{"compound": "an O vacancy in amorphous InGaZnO4 of low density (5.53 g/cm³)", "system": "168-atom sample no. 2", "method": "HSE06 + transition-state theory with r²SCAN prefactors", "remark": "a learned potential made the glass; not checked against measurements", "common logarithm of the defect's diffusion coefficient in cm² s⁻¹, charge state +2, 100 °C": -23.2, "common logarithm of the defect's diffusion coefficient in cm² s⁻¹, charge state +2, 200 °C": -18.8, "common logarithm of the defect's diffusion coefficient in cm² s⁻¹, charge state +2, 300 °C": -16.0, "common logarithm of the defect's diffusion coefficient in cm² s⁻¹, charge state +2, 400 °C": -14.0}